Simulation summary

compound  symmetry  case  method  remark  result
InAu₄P₁₀  R3m  neutral N in an interstitial position, supercell size: 30 atoms, reference: pure elements  r2SCAN meta-GGA  -  defect formation energy 1.5 eV
La4Cu2O  I4/mmm  (100) surface, 7.4 Å film  HISS  -  calculated band gap 0.0 eV
Cd₂K₂STe₂  C2/m  Cl replacing S, on 1 of 4 sublattice sites  PET-MAD-S 1.6 (machine-learned potential)  -  substitution energy -0.8 eV
Ag₃Y₂Ba  P4/mmm  (110)-oriented surface, 10.5 Å thick  r2SCAN meta-GGA  -  surface energy 0.8 J/m²
In₃RhCa₃Ge₂  -  slab model of the (101̄0) surface, thickness t ≈ 13 Å (ordered-cell indices), Ba substitution at the outermost Ca sites  optPBE-vdW  -  work function 2.6 eV
Rb2CaZn2Se4  C2/m  (010) surface, 4.1 Å film  HSE06 hybrid DFT  -  electron affinity 1.9 eV
GaFeCsF₆  P312  (112̄0)-oriented surface, 5.4 Å thick  HSE06 hybrid DFT  -  mean distance to the nearest neighbour 1.950 Å; distance between the film's outermost nuclei 4.707 Å; shortest distance between two atoms 1.774 Å
SrSi₂  R3̄m  neutral H in an interstitial position, in the silicon-rich limit, using a cell of 24 atoms  PET-MAD-S 1.6 (machine-learned potential)  -  defect formation energy 0.0 eV
Al₂GaLa₅  I4/mcm  Sn replacing Al, on 1 of 8 sublattice sites  HSE06 hybrid DFT  doubtful: the cells may differ in a second way, such as a distortion that only some of them made, so their differences needn't come from the stated change  density of states within about 0.4 eV of the Fermi level 0.760 states/eV per atom
GaTi₃C  P4/mbm  (101)-oriented surface, 11.8 Å thick  HISS  -  calculated band gap 0.0 eV
MnMg₆O₈  Fm3̄m  -  PET-OMat-S (machine-learned potential)  -  shear modulus (Hill average) 98.72 GPa; Young's modulus (Hill average) 238.3 GPa; elastic constant C11 244.3 GPa; elastic constant C12 81.04 GPa; elastic constant C44 112.1 GPa; Poisson's ratio (Hill average) 0.207
Ga₆Sr  P4/nbm  (101)-oriented surface, 7.2 Å thick  DFT (PBEsol)  doubtful: the cells may differ in a second way, such as a distortion that only some of them made, so their differences needn't come from the stated change  surface energy 0.9 J/m²
SnSi₂Ge₃  P4̄m2  Bi replacing Ge (site 2 of 4), on 1 of 12 sublattice sites  HSE06 hybrid DFT  -  calculated gap between filled and empty levels 0.000 eV
HgP₂  P4₃2₁2  -  r2SCAN meta-GGA  -  calculated smallest direct gap 1.528 eV
YbBi2O4I  P4/mmm  -  r2SCAN meta-GGA  -  density of states within about 0.4 eV of the Fermi level 0.443 states/eV per atom
CoHfAs  Pnma  neutral H in an interstitial position, cell size N_atoms = 24  r2SCAN meta-GGA  -  largest shift of a host atom 0.073 Å
Sn₅SiN₈  R3̄m  -  DFT (PBEsol)  -  volume 12 Å³ per atom
CuZrSi  Pnma  Zn replacing Cu, on 1 of 8 sublattice sites  DFT-LDA  -  density of states within about 0.4 eV of the Fermi level 0.434 states/eV per atom
Pd₂Mg₄Sr  P4₂/mnm  Ni replacing Pd, on 1 of 8 sublattice sites  DFT-LDA  doubtful: it includes the strain energy of another functional's geometry  substitution energy 1.4 eV
TaLuO₄  C2/m  -  HSEsol+SOC  -  mean electron mass 1.02 electron masses
YCuS2  P212121  (001) surface, 18.5 Å film  HSE06 hybrid DFT  -  calculated smallest direct gap 2.110 eV
GaY₃O  Cmcm  -  HSE06 hybrid DFT  -  density of states within about 0.4 eV of the Fermi level 0.537 states/eV per atom
delafossite AlAgO₂  R3̄m  Se replacing O, on 1 of 26 sublattice sites  DFT-LDA  doubtful: it includes the strain energy of another functional's geometry  substitution energy 5.8 eV
NiAsS  Pca2₁  (100)-oriented surface, 8.4 Å thick  DFT (PBEsol)  -  work function 4.9 eV